With scalar-relativistic MP2, we obtain for an isolated pair of neutral Ga and Cd atoms (lowest electronic state found, relative to the separate atoms) (remark: not checked against measurements) an interaction energy at a separation of 1.4 Å of 27.94 eV, an interaction energy at a separation of 1.5 Å of 18.25 eV, an interaction energy at a separation of 1.6 Å of 11.95 eV, an interaction energy at a separation of 1.8 Å of 5.001 eV, an interaction energy at a separation of 2 Å of 1.938 eV and an interaction energy at a separation of 2.2 Å of 0.576 eV.

Calculations on the isolated neutral Ne–P diatomic system (lowest electronic state found, relative to the separate atoms) with scalar-relativistic MP2 (remark: not checked against measurements) yield an interaction energy at a separation of 0.8 Å of 87.20 eV, an interaction energy at a separation of 0.9 Å of 52.17 eV, an interaction energy at a separation of 1 Å of 32.31 eV, an interaction energy at a separation of 1.1 Å of 20.80 eV, an interaction energy at a separation of 1.2 Å of 13.96 eV and an interaction energy at a separation of 1.3 Å of 9.782 eV.

With scalar-relativistic MP2, we obtain for the isolated neutral Ge–Hf diatomic system (lowest electronic state found, relative to the separate atoms) (remark: not checked against measurements; lacks spin-orbit coupling, which matters here) an interaction energy at a separation of 1.8 Å of 2.296 eV and an interaction energy at a separation of 2.2 Å of -2.999 eV.

With scalar-relativistic r2SCAN, we obtain for the isolated neutral C–I diatomic system (lowest electronic state found, relative to the separate atoms) (remark: not checked against measurements) an interaction energy at a separation of 0.2 Å of 6048.5 eV, an interaction energy at a separation of 0.25 Å of 3757.7 eV, an interaction energy at a separation of 0.3 Å of 2474.4 eV, an interaction energy at a separation of 0.35 Å of 1722.0 eV, an interaction energy at a separation of 0.4 Å of 1249.0 eV and an interaction energy at a separation of 0.45 Å of 926.2 eV.

Calculations on an isolated pair of neutral Mg and Cu atoms (lowest electronic state found, relative to the separate atoms) with scalar-relativistic Hartree-Fock (remark: not checked against measurements) yield an interaction energy at a separation of 1.6 Å of 5.200 eV, an interaction energy at a separation of 1.8 Å of 2.592 eV, an interaction energy at a separation of 2 Å of 1.239 eV and an interaction energy at a separation of 2.2 Å of 0.548 eV.

With scalar-relativistic r2SCAN, we obtain for the isolated neutral H–Al diatomic system (lowest electronic state found, relative to the separate atoms) (remark: not checked against measurements) an interaction energy at a separation of 0.05 Å of 2740.9 eV, an interaction energy at a separation of 0.07 Å of 1768.6 eV, an interaction energy at a separation of 0.1 Å of 1072.2 eV, an interaction energy at a separation of 0.125 Å of 761.8 eV, an interaction energy at a separation of 0.15 Å of 563.8 eV and an interaction energy at a separation of 0.2 Å of 335.3 eV.

Calculations on an isolated pair of neutral Sn and Ir atoms (lowest electronic state found, relative to the separate atoms) with scalar-relativistic PBE0 (remark: not checked against measurements; lacks spin-orbit coupling, which matters here) yield an interaction energy at a separation of 1.8 Å of 5.113 eV, an interaction energy at a separation of 2 Å of -1.096 eV and an interaction energy at a separation of 2.2 Å of -3.288 eV.

Calculations on the isolated neutral B–I diatomic system (lowest electronic state found, relative to the separate atoms) with scalar-relativistic ωB97M-V (remark: not checked against measurements) yield an interaction energy at a separation of 0.5 Å of 601.0 eV, an interaction energy at a separation of 0.6 Å of 351.1 eV, an interaction energy at a separation of 0.7 Å of 213.3 eV, an interaction energy at a separation of 0.8 Å of 135.8 eV, an interaction energy at a separation of 0.9 Å of 89.80 eV and an interaction energy at a separation of 1 Å of 59.87 eV.